Computed values

Crystal	Space group	Theory	Remark	Formation energy from the elements [eV per atom]
Y$_{4}$RuNi$_{3}$	I4/mmm	r²SCAN+rVV10	doubtful: it includes the strain energy of another functional's geometry	-0.34
IrGa$_{2}$Al$_{6}$	P$\bar{6}$2m	MACE-MPA-0 (machine-learned potential)	-	-0.27
WCo$_{2}$	C2/m	SCAN+rVV10	doubtful: it includes the strain energy of another functional's geometry	0.18
HfPdNiAl	F-43m	DFT-PBEsol	-	-0.72
La$_{2}$Cu$_{2}$Mg	Immm	DFT-r2SCAN	-	-0.16
SbGa2NAs2	Imm2	LAK	doubtful: it includes the strain energy of another functional's geometry	0.07
Pb$_{3}$Sn$_{2}$CdTe$_{6}$	C2/m	DFT-r2SCAN	-	-0.40
Co3Ni2AgIn2	R3m	DFT-PBEsol	-	0.23